1. Al₃Sc (scandium trialuminide) (Pm3̄m), phosphorus diffusing interstitially, PH₃/H₂ atmosphere at 1 bar per gas, treated as a dilute solid solution with no compound precipitation: PBEsol + harmonic transition-state theory on rescaled r2SCAN geometries and vibrations (remark: not checked against measurements) common logarithm of the permeability coefficient in atoms per metre per second at 100 °C -22.9, common logarithm of the permeability coefficient in atoms per metre per second at 400 °C -2.3, common logarithm of the permeability coefficient in atoms per metre per second at 800 °C 7.3
2. Rh (elemental rhodium) (Fm3̄m), nitrogen diffusing interstitially, NH₃/H₂ atmosphere at 1 bar per gas, treated as a dilute solid solution with no compound precipitation: r2SCAN + harmonic transition-state theory (remark: this method missed its lab check on diffusivities) common logarithm of the permeability coefficient in atoms per metre per second at 100 °C -25.2, common logarithm of the permeability coefficient in atoms per metre per second at 400 °C -3.3, common logarithm of the permeability coefficient in atoms per metre per second at 800 °C 7.0
3. Ir (iridium) (Fm3̄m), nitrogen diffusing interstitially, NH₃/H₂ atmosphere at 1 bar per gas, treated as a dilute solid solution with no compound precipitation: r2SCAN + harmonic transition-state theory (remark: this method missed its lab check on diffusivities) common logarithm of the permeability coefficient in atoms per metre per second at 100 °C -55.7, common logarithm of the permeability coefficient in atoms per metre per second at 400 °C -20.2, common logarithm of the permeability coefficient in atoms per metre per second at 800 °C -3.6
4. NiAl (nickel monoaluminide) (Pm3̄m), boron diffusing interstitially, B₂H₆/H₂ atmosphere at 1 bar per gas, treated as a dilute solid solution with no compound precipitation: PBEsol + harmonic transition-state theory on rescaled r2SCAN geometries and vibrations (remark: not checked against measurements; one hop wasn't confirmed by a DFT saddle, so a barrier may be higher; a lower path may have been missed) common logarithm of the permeability coefficient in atoms per metre per second at 100 °C -11.1, common logarithm of the permeability coefficient in atoms per metre per second at 400 °C 5.8, common logarithm of the permeability coefficient in atoms per metre per second at 800 °C 13.8
5. Ni3Al (Pm-3m), B migration by the interstitial mechanism, under 1 bar each of B2H6 and H2, as if the solution stayed dilute and no compound formed: r2SCAN + harmonic transition-state theory (remark: not checked against measurements; run without spin, though r2SCAN would give the crystal moments; beyond the dilute limit, so only a formal value) common logarithm of the permeability coefficient in atoms per metre per second at 100 °C 6.6, common logarithm of the permeability coefficient in atoms per metre per second at 400 °C 16.1, common logarithm of the permeability coefficient in atoms per metre per second at 800 °C 20.7
6. TiB2 (P6/mmm), H migration by the interstitial mechanism, no tunneling, in the fastest direction, within the (001) plane, under 1 bar of H2, as if the solution stayed dilute and no compound formed: r2SCAN + harmonic transition-state theory (remark: not checked against measurements) common logarithm of the permeability coefficient in atoms per metre per second at 100 °C -10.1, common logarithm of the permeability coefficient in atoms per metre per second at 400 °C 2.7, common logarithm of the permeability coefficient in atoms per metre per second at 800 °C 8.6
7. VN (vanadium(III) nitride) (P6̄m2), hydrogen diffusing interstitially, fastest diffusion direction [001], 1 bar H₂, dilute limit assumed, tunneling and compound formation neglected: RPBE + harmonic transition-state theory on rescaled r2SCAN geometries and vibrations (remark: not checked against measurements) common logarithm of the permeability coefficient in atoms per metre per second at 100 °C -6.1, common logarithm of the permeability coefficient in atoms per metre per second at 400 °C 5.5, common logarithm of the permeability coefficient in atoms per metre per second at 800 °C 10.8
8. RuSi (ruthenium monosilicide) (Pm3̄m), sulfur diffusing interstitially, H₂S/H₂ atmosphere at 1 bar per gas, treated as a dilute solid solution with no compound precipitation: PBEsol + harmonic transition-state theory on rescaled r2SCAN geometries and vibrations (remark: not checked against measurements; the small cell strains the interstitial, raising its energy; the small cell strains the saddle, raising its energy) common logarithm of the permeability coefficient in atoms per metre per second at 100 °C -81.4, common logarithm of the permeability coefficient in atoms per metre per second at 400 °C -36.3, common logarithm of the permeability coefficient in atoms per metre per second at 800 °C -15.3
9. CoAl (cobalt monoaluminide) (Pm3̄m), oxygen diffusing interstitially, at 1 bar O₂, assuming a dilute solution and no compound formation: r2SCAN + harmonic transition-state theory (remark: not checked against measurements; run without spin, though r2SCAN would give the crystal moments; the barrier differs much at the rougher settings that chose the path) common logarithm of the permeability coefficient in atoms per metre per second at 100 °C 9.3, common logarithm of the permeability coefficient in atoms per metre per second at 400 °C 13.0, common logarithm of the permeability coefficient in atoms per metre per second at 800 °C 14.8
10. Ti (titanium) (P6₃/mmc), hydrogen diffusing interstitially, over-barrier hopping only, fastest axis, only slightly anisotropic, in H₂ at 1 bar, treated as a dilute solid solution with no compound precipitating: r2SCAN + harmonic transition-state theory (remark: this method missed its lab check on activation energies; beyond the dilute limit, so only a formal value) common logarithm of the permeability coefficient in atoms per metre per second at 100 °C 18.6, common logarithm of the permeability coefficient in atoms per metre per second at 400 °C 18.9, common logarithm of the permeability coefficient in atoms per metre per second at 800 °C 19.1
11. CuAl₂ (copper dialuminide) (I4/mcm), chlorine diffusing interstitially, parallel to [001], where diffusion is fastest, HCl and H₂ partial pressures of 1 bar each, dilute-solution approximation, ignoring compound formation: RPBE + harmonic transition-state theory on rescaled r2SCAN geometries and vibrations (remark: not checked against measurements) common logarithm of the permeability coefficient in atoms per metre per second at 100 °C -24.3, common logarithm of the permeability coefficient in atoms per metre per second at 400 °C -5.8, common logarithm of the permeability coefficient in atoms per metre per second at 800 °C 2.8
12. Nb (columbium) (Im3̄m), oxygen diffusing interstitially, H₂O/H₂ atmosphere at 1 bar per gas, treated as a dilute solid solution with no compound precipitation: r2SCAN+rVV10 + harmonic transition-state theory on rescaled r2SCAN geometries and vibrations (remark: the same calculation in r2SCAN missed its lab check on diffusivities; beyond the dilute limit, so only a formal value) common logarithm of the permeability coefficient in atoms per metre per second at 100 °C 33.6, common logarithm of the permeability coefficient in atoms per metre per second at 400 °C 27.7, common logarithm of the permeability coefficient in atoms per metre per second at 800 °C 25.1
13. Ta2N (P-31m), Cl migration by the interstitial mechanism, at rest Cl takes a site of N and pushes that atom out, in the fastest direction, within the (001) plane, under 1 bar each of HCl and H2, as if the solution stayed dilute and no compound formed: r2SCAN + harmonic transition-state theory (remark: not checked against measurements; the lowest interstitial has a host atom off its site, which may take a high barrier to reach; the small cell strains the saddle, raising its energy; reaching this path from the most stable site may cost more) common logarithm of the permeability coefficient in atoms per metre per second at 100 °C -76.6, common logarithm of the permeability coefficient in atoms per metre per second at 400 °C -35.2, common logarithm of the permeability coefficient in atoms per metre per second at 800 °C -15.9
14. Pd₂Si (dipalladium silicide) (P6̄2m), fluorine diffusing interstitially, parallel to [001], where diffusion is fastest, HF and H₂ partial pressures of 1 bar each, dilute-solution approximation, ignoring compound formation: RPBE + harmonic transition-state theory on rescaled r2SCAN geometries and vibrations (remark: not checked against measurements) common logarithm of the permeability coefficient in atoms per metre per second at 100 °C -24.1, common logarithm of the permeability coefficient in atoms per metre per second at 400 °C -5.4, common logarithm of the permeability coefficient in atoms per metre per second at 800 °C 3.4
15. HfN (hafnium(III) nitride) (Fm3̄m), oxygen diffusing interstitially, at 1 bar O₂, assuming a dilute solution and no compound formation: r2SCAN+rVV10 + harmonic transition-state theory on rescaled r2SCAN geometries and vibrations (remark: not checked against measurements; beyond the dilute limit, so only a formal value) common logarithm of the permeability coefficient in atoms per metre per second at 100 °C -4.2, common logarithm of the permeability coefficient in atoms per metre per second at 400 °C 5.7, common logarithm of the permeability coefficient in atoms per metre per second at 800 °C 10.4
16. Ag (metallic silver) (Fm3̄m), hydrogen diffusing interstitially, without tunneling correction, p(H₂) = 1 bar, dilute limit assumed, compound formation ignored: r2SCAN+rVV10 + harmonic transition-state theory on rescaled r2SCAN geometries and vibrations (remark: the same calculation in r2SCAN missed its lab check on activation energies) common logarithm of the permeability coefficient in atoms per metre per second at 100 °C 8.0, common logarithm of the permeability coefficient in atoms per metre per second at 400 °C 13.1, common logarithm of the permeability coefficient in atoms per metre per second at 800 °C 15.5
17. Ru (elemental ruthenium) (P6₃/mmc), nitrogen diffusing interstitially, along [001], where transport is fastest, 1 bar N₂ atmosphere, treated as an ideal dilute solution without compound formation: r2SCAN+rVV10 + harmonic transition-state theory on rescaled r2SCAN geometries and vibrations (remark: the same calculation in r2SCAN missed its lab check on diffusivities) common logarithm of the permeability coefficient in atoms per metre per second at 100 °C -19.6, common logarithm of the permeability coefficient in atoms per metre per second at 400 °C -2.9, common logarithm of the permeability coefficient in atoms per metre per second at 800 °C 4.9
18. TaN (tantalum(III) nitride) (P6̄m2), boron diffusing interstitially, at rest B takes a site of N and pushes that atom out, in the fastest direction, within the (001) plane, under 1 bar each of B2H6 and H2, as if the solution stayed dilute and no compound formed: RPBE + harmonic transition-state theory on rescaled r2SCAN geometries and vibrations (remark: not checked against measurements; reaching this path from the most stable site may cost more) common logarithm of the permeability coefficient in atoms per metre per second at 100 °C -48.1, common logarithm of the permeability coefficient in atoms per metre per second at 400 °C -14.3, common logarithm of the permeability coefficient in atoms per metre per second at 800 °C 1.4